Computed values

| Formula | Space group | Case | Functional | Remark | Result |
|---|---|---|---|---|---|
| Ir | Fm-3m | Co migration by the vacancy mechanism, on Ir's site, paired with a vacancy of Ir | PBEsol on r²SCAN geometries | not checked against measurements | activation energy for migration in three dimensions 2.50 eV; E_saddle,max (solute hops) − E_min (solute–vacancy pair) 1.67 eV; E_b(solute–vacancy), with E_b > 0 for attraction -0.04 eV |
| zincite (ZnO) | - | migration of the C_O–Va_O pair, path: the lowest for long-range travel, charge 0 | r2SCAN meta-GGA | not checked against measurements | migration barrier 1.84 eV |
| C54-TiSi₂ | - | Nᵢ diffusion, path: the lowest for long-range travel along one line | r2SCAN meta-GGA | not checked against measurements | migration barrier 0.92 eV |
| MoP | P6̄m2, hexagonal | copper diffusion by exchange with a vacancy, on P's site, paired with a vacancy of P | optB86b-vdW on r²SCAN geometries | not checked against measurements; activation energies built on it missed their lab check | activation energy for migration within the (001) plane 1.90 eV; upper limit on the migration energy for diffusion in all three dimensions 4.25 eV; E_saddle,max (solute hops) − E_min (solute–vacancy pair) 1.18 eV |
| CoSi2 | Fm-3m | Li migration by the vacancy mechanism, on Si's site, paired with a vacancy of Si | r2SCAN meta-GGA | not checked against measurements; an upper bound; a lower path may be missing; activation energies built on it missed their lab check | activation energy for migration in three dimensions 1.67 eV; E_saddle,max (solute hops) − E_min (solute–vacancy pair) 1.04 eV |
| Ta | Im-3m | Ta migration by the vacancy mechanism, self-diffusion | RPBE on r²SCAN geometries | not checked against measurements | activation energy for migration in three dimensions 0.71 eV |
| aluminum adatom on the (100) face of fcc aluminum | - | ideal cut | RPBE | the same calculation in r2SCAN missed its lab check | migration barrier 0.22 eV; activation energy of diffusion, formation plus migration 0.60 eV |
| monoclinic ZrO₂ | - | Heᵢ diffusion, path: the lowest for long-range travel within one plane, charge 0 | HSE06 hybrid DFT | not checked against measurements | migration barrier 1.59 eV; migration volume (positive if pressure raises the barrier) 4.9 Å³; ∂E_m/∂ε_biax in the (001) plane, tensile strain positive -83 meV/%; strain derivative of the migration barrier for uniaxial stress along [100] (tensile strain positive) -52 meV/% |
| the Hf adatom on Al-terminated D022 Al3Hf(101) | - | ideal cut, lowest-energy termination | r2SCAN meta-GGA | this method missed its lab check on pure metals' adatoms; its lowest form is Hf on Al's site plus Al adatom; a lower path may exist; may include the magnetism of the slab's underside; uses lower magnetic states in which it wasn't relaxed | E_m⊥, migration barrier perpendicular to the [010] direction 1.38 eV; diffusion activation energy normal to [010], including the defect formation energy, for the stoichiometric crystal at 300 °C 2.84 eV; transition-state energy relative to the unreconstructed defect for migration perpendicular to [010] 0.89 eV |
| diffusion of the Al vacancy along the coincidence interface of Al3Sc(111) with N-terminated WC-type TaN(0001) | - | matched at 1:4 surface cells, rotated by 0°, TaN strained by -1.6% and -1.6% | RPBE | the same calculation in r2SCAN missed its lab check; an idealized interface | E_m along [101̄] 0.99 eV; E_m along [1̄21̄] 0.99 eV; lowest activation energy for migration along the boundary minus that in the bulk 0.09 eV; migration barrier in the easiest direction minus the bulk's, plus the segregation energy -0.72 eV |
| MoSi₂ | I4/mmm, tetragonal | Znᵢ diffusion | r2SCAN meta-GGA | not checked against measurements | activation energy for migration within the (001) plane 2.40 eV; activation energy for migration in three dimensions 3.30 eV |
| diffusion of the interstitial O in bulk Al3Sc | - | - | GGA-PBEsol | the same calculation in r2SCAN missed its lab check | migration energy 0.43 eV |
| diffusion of the interstitial N along the Σ3 (111)[1-10] symmetric tilt grain boundary in CsCl-type IrAl | - | - | r2SCAN meta-GGA | not checked against measurements | E_m along [11̄0] 0.74 eV; E_m along [112̄] 0.74 eV; lowest activation energy for migration along the boundary minus that in the bulk 0.26 eV; migration barrier in the easiest direction minus the bulk's, plus the segregation energy -2.27 eV |
| Ti₂CN | I4₁/amd, tetragonal | migration of the Cu_Ti–Va_Ti pair, an ordered alloy | r2SCAN meta-GGA | not checked against measurements; activation energies built on it missed their lab check | activation energy for migration in three dimensions 3.38 eV; E_saddle,max (solute hops) − E_min (solute–vacancy pair) 0.77 eV |
| Ru monovacancy diffusion within the plane of the Σ3(112)[11̄0] STGB in RuAl (CsCl prototype) | - | - | GGA-PBEsol | not checked against measurements | E_m along [11̄0] 1.92 eV; E_m along [111̄] 2.55 eV; lowest activation energy for migration along the boundary minus that in the bulk -0.27 eV; migration barrier in the easiest direction minus the bulk's, plus the segregation energy -0.46 eV |
| Ti₂N | P4₂/mnm, tetragonal | Ptᵢ diffusion | r2SCAN meta-GGA | not checked against measurements | E_m along [001] 0.57 eV; activation energy for migration in three dimensions 2.08 eV; solution energy at the highest saddle point, relative to bulk Pt 4.17 eV |